## 4H-SiC, N interstitial adjacent to substitutional P on the Si site (N_{i}–P_{Si}), 4H polytype, charge +1, spin 1/2, on the quasi-cubic site of Si, about C1 symmetry, nucleus: C with 1 P at 1.80 Å and 3 Si at 1.88 to 1.93 Å, 2.72 Å from the atom with the most spin
DFT-HSE06 results
¹³C hyperfine tensor eigenvalue with the smallest absolute value: 14.9 MHz
¹³C hyperfine principal value A_2 (intermediate in magnitude): 15.0 MHz
largest-magnitude principal component of the carbon-13 HFC tensor: 24.7 MHz
core polarisation term of the ¹³C isotropic HFCC: -2.69 MHz